Compound & System & Functional & Remark & Result \\
\hline
W(110) (clean surface) & reaction WF6 → WF5* + F* at a full inhibitor layer of bis(dimethylamino)dimethylsilane (bound by SiMe2(NMe2)2 → SiC4H12N* + C2H6N*; 1.3 per nm²), less one molecule per cell,, 1.48 nm² of surface per supercell & r²SCAN+rVV10 & not checked against measurements; other bonds change too & reaction energy with the products still adsorbed, referenced to the separated reactants -4.53 eV \\
a-HfO2 with 6.7 F/nm² & reaction Ru(tmm)(CO)3 → Ru(tmm)(CO)2* + CO (Ru(tmm)(CO)3 = tricarbonyl(trimethylenemethane)ruthenium) at a full inhibitor layer of butanethiol (bound by BuSH + F* → C4H9S* + HF; 4.2 per nm²), 1.19 nm² of surface per supercell & r²SCAN+rVV10 & not checked against measurements; a surface atom is drawn up, over an unknown barrier; one patch of a glass that a learned potential made; the slab has a lower form & reaction energy with the products still adsorbed, referenced to the separated reactants 2.40 eV; reaction energy including product desorption, relative to the separated reactants 2.41 eV \\